Relaxed structures from a DFT study of the reaction SiHCl3* → SiCl3* + H* on Si-terminated tetragonal MoSi2(112) precovered with 8.1 CO per nm²

They can include metastable forms and reference structures, such as a clean host or a free molecule. Learned potentials proposed many of the starting structures, and made any amorphous part.

A slab (C10Mo24O10Si60), relaxed in rev-vdW-DF2 with the first 48 atoms held:
104
Lattice="12.8556 0 0 -3.222 9.6417 0 0 0 27.5" pbc="T T F"
Si 3.178 3.18 6
Si 9.606 3.18 6
Si -0.039 6.394 6
Si 6.389 6.394 6
Si 3.172 9.608 6
Si 9.6 9.608 6
Si 5.609 2.397 6.673
Si 12.036 2.397 6.673
Si 2.392 5.611 6.673
Si 8.82 5.611 6.673
Si -0.825 8.825 6.673
Si 5.603 8.825 6.673
Mo 1.581 1.583 7.321
Mo 8.009 1.583 7.321
Mo 4.793 4.797 7.321
Mo 11.22 4.797 7.321
Mo 1.576 8.011 7.321
Mo 8.004 8.011 7.321
Si 3.982 0.769 7.968
Si 10.41 0.769 7.968
Si 0.765 3.983 7.968
Si 7.193 3.983 7.968
Si 3.977 7.197 7.968
Si 10.404 7.197 7.968
Si 3.196 3.199 8.641
Si 9.624 3.199 8.641
Si -0.02 6.413 8.641
Si 6.407 6.413 8.641
Si 3.191 9.627 8.641
Si 9.619 9.627 8.641
Mo 5.597 2.385 9.289
Mo 12.024 2.385 9.289
Mo 2.38 5.599 9.289
Mo 8.808 5.599 9.289
Mo -0.836 8.813 9.289
Mo 5.591 8.813 9.289
Si 1.57 1.571 9.937
Si 7.997 1.571 9.937
Si 4.781 4.785 9.937
Si 11.209 4.785 9.937
Si 1.564 7.999 9.937
Si 7.992 7.999 9.937
Si 4 0.787 10.609
Si 10.428 0.787 10.609
Si 0.784 4.001 10.609
Si 7.212 4.001 10.609
Si 3.995 7.215 10.609
Si 10.423 7.215 10.609
Mo 12.851 0.001 11.29
Mo 3.212 3.195 11.259
Mo 9.59 3.182 11.324
Mo -0.053 6.399 11.307
Mo 6.409 6.413 11.33
Mo 3.169 9.601 11.319
Si 8.881 5.549 11.838
Si 11.974 2.397 11.935
Si 2.39 5.576 11.919
Si -0.793 8.742 11.871
Si 5.56 8.829 11.923
Si 5.569 2.391 11.981
Si 1.592 1.741 12.43
Si 4.81 4.82 12.633
Si 11.22 4.828 12.645
Si 8.074 8.262 12.554
Si 8.043 1.597 12.699
Si 1.529 8.003 12.662
Mo 0.776 3.998 13.113
Mo 3.956 0.797 13.248
Mo 10.389 0.857 13.299
Mo 10.388 7.211 13.256
Mo 7.202 3.98 13.353
Mo 3.969 7.199 13.401
Si 3.156 9.595 13.812
Si 9.702 3.272 13.908
Si -0.181 6.35 13.941
Si 7.858 6.346 13.857
Si -1.976 9.566 13.872
Si 2.974 3.135 14.09
Si -0.245 1.797 14.368
Si 6.221 8.262 14.358
Si 2.016 5.714 14.533
Si 5.455 2.459 14.59
Si 5.492 5.74 14.945
C 3.748 0.162 15.152
C 10.233 0.927 15.317
C 7.504 3.853 15.345
C 10.099 7.329 15.26
C 3.499 7.607 15.317
C 6.607 1.171 15.441
C 4.207 3.568 15.379
Si -0.082 3.896 15.469
C 10.851 4.155 15.669
O 4.578 4.739 15.981
C 6.283 7.229 16.083
O 0.44 9.441 16.25
C 1.396 5.115 16.359
O 9.945 7.467 16.399
O 3.277 7.801 16.443
O 7.139 0.928 16.476
O 10.155 0.99 16.475
O 7.613 3.811 16.5
O 10.209 4.582 16.565
O 6.709 7.325 17.185
O 1.721 5.276 17.48
